First-principles data

Calculations on monoclinic AgZnGaTe3(51-2) surface (space group Cm, #8) with r2SCAN meta-GGA yield a γ_surf of 0.29 J/m².
Calculations on the (102) surface of L10 FePt (space group P4/mmm) with r2SCAN meta-GGA yield a γ_surf of 2.23 J/m².
Calculations on eta-AuSn4(010) surface (space group Ccce, #68) with r2SCAN meta-GGA yield a γ_surf of 0.42 J/m².
Calculations on orthorhombic AgTe5(011) surface (space group Cmcm, #63) with r²SCAN+rVV10 (remark: perhaps lowered by a distortion) yield a γ_surf of 0.36 J/m².
Calculations on monoclinic CuGaSeS(11-1) surface (space group Cc, #9) with r2SCAN meta-GGA yield a γ_surf of 0.49 J/m².
Calculations on tetragonal TlCu2Te2(103) surface (space group I4/mmm, #139) with r²SCAN+rVV10 yield a γ_surf of 0.38 J/m².
Calculations on orthorhombic BaYCuTe3(010) surface (space group Cmcm, #63) with r²SCAN+rVV10 yield a γ_surf of 0.61 J/m².
Calculations on tetragonal SrZn2Sb2(105) surface (space group I4/mmm, #139) with r2SCAN meta-GGA (remark: perhaps lowered by a distortion) yield a γ_surf of 0.32 J/m².
Calculations on tetragonal TiWRe(103) surface (space group P4mm, #99) with r2SCAN meta-GGA yield a γ_surf of 3.17 J/m².
With r2SCAN meta-GGA, we obtain for cubic Li2MgSi(111) surface (space group P-43m, #215) (remark: may be polar) a γ_surf of 0.76 J/m².
With r2SCAN meta-GGA, we obtain for orthorhombic SrGe6N8(010) surface (space group Imm2, #44) a γ_surf of 1.65 J/m².
With r²SCAN+rVV10, we obtain for cubic Ti3Zn2O(110) surface (space group P4132, #213) a γ_surf of 2.31 J/m².
Calculations on hexagonal Re2C(10-12) surface (space group P63/mmc, #194) with r2SCAN meta-GGA yield a γ_surf of 3.99 J/m².
With r2SCAN meta-GGA, we obtain for hexagonal Y5Pt3(0001) surface (space group P63/mcm, #193) a γ_surf of 0.96 J/m².
With r2SCAN meta-GGA, we obtain for monoclinic Fe2Pt5(201) surface (space group C2/c, #15) a γ_surf of 1.66 J/m².
With r2SCAN meta-GGA, we obtain for hexagonal ErFe4B(11-20) surface (space group P6/mmm, #191) a γ_surf of 2.33 J/m².
With r2SCAN meta-GGA, we obtain for monoclinic NaNi4H8(001) surface (space group C2/m, #12) (nonmagnetic calculation) a γ_surf of 0.35 J/m².
With r2SCAN meta-GGA, we obtain for monoclinic ThTa2O7(401) surface (space group C2/m, #12) a γ_surf of 0.96 J/m².
Calculations on tetragonal Mn6FeRh(210) surface (space group P4/mmm, #123) with r2SCAN meta-GGA yield a γ_surf of 2.16 J/m².
Calculations on rhombohedral NaInSe2(10-17) surface (space group R-3m, #166) with r²SCAN+rVV10 yield a γ_surf of 0.47 J/m².
Calculations on the (201) surface of Ta2ReB2 (space group P4/mbm) with r2SCAN meta-GGA yield a γ_surf of 3.18 J/m².
Calculations on orthorhombic BaCa2RhO5(011) surface (space group Immm, #71) with r2SCAN meta-GGA yield a γ_surf of 1.01 J/m².
With r2SCAN meta-GGA, we obtain for cubic LaYAl4(331) surface (space group F-43m, #216) a γ_surf of 1.22 J/m².
Calculations on cubic Cs2NaAsBr6(111) surface (space group Fm-3m, #225) with r²SCAN+rVV10 yield a γ_surf of 0.25 J/m².